{"formula": "ScV3O9", "sg": "C2/c", "xc": "r2SCAN+U, harmonic", "lowest optical phonon at Γ (negative if imaginary) by r2SCAN+U [cm⁻¹]": 34, "highest phonon at Γ without the LO shift by r2SCAN+U [cm⁻¹]": 1037, "lowest phonon among the waves that double the cell (negative if imaginary) by r2SCAN+U [cm⁻¹]": 17, "most imaginary phonon (negative, or 0 if there is none) by r2SCAN+U [cm⁻¹]": 0, "top of the phonon spectrum by r2SCAN+U [cm⁻¹]": 1046, "mean phonon frequency by r2SCAN+U [cm⁻¹]": 405}
{"formula": "Y2Ni2Ga", "sg": "Immm", "case": "(112) surface, no spin", "xc": "DFT (r2SCAN)", "surface energy [J/m2]": 1.30}
{"formula": "GaAlBr4", "sg": "Pnna", "xc": "G₀W₀@r2SCAN", "electrons' onset of fast impact ionisation by G0W0 [eV]": 7.84, "calculated band gap by G0W0, as the ionisation rates use it [eV]": 6.64, "holes' onset of fast impact ionisation by G0W0 [eV]": 13.4, "lifetime of electrons 15 eV above the conduction bottom by G0W0 [fs]": 0.95}
{"formula": "Sc2GaP", "sg": "Cmcm", "xc": "hybrid DFT (HSE06)", "remark": "without scattering by electrons; metallic, and in good metals electrons carry most of the heat; the lattice part leaves out scattering by electrons, so may be too high", "lattice thermal conductivity along a at 300 K by the Boltzmann equation in HSE06 [W/(m K)]": 12.86, "lattice thermal conductivity along b at 300 K by the Boltzmann equation in HSE06 [W/(m K)]": 5.11, "lattice thermal conductivity along c at 300 K by the Boltzmann equation in HSE06 [W/(m K)]": 15.09, "mean lattice thermal conductivity with one isotope of each element at 300 K by the Boltzmann equation in HSE06 [W/(m K)]": 11.11, "lattice thermal conductivity in its best direction at 300 K by the Boltzmann equation in HSE06 [W/(m K)]": 15.09}
{"formula": "wurtzite MgTe", "sg": "P63mc", "xc": "r2SCAN+rVV10", "lattice thermal conductivity in its best direction at 300 K by the Boltzmann equation in r2SCAN [W/(m K)]": 15.10}
{"formula": "magnetoplumbite-type CaAl12O19", "xc": "G₀W₀@r2SCAN, before the exciton", "calculated band gap by G0W0, before the exciton [eV]": 7.82}
{"formula": "Mo6Co7", "sg": "R-3m", "xc": "DFT (r2SCAN)", "calculated band gap [eV]": 0.00}
{"formula": "CdBeTe2", "sg": "P-4m2", "xc": "r2SCAN+rVV10", "volume [Å³/atom]": 28.1}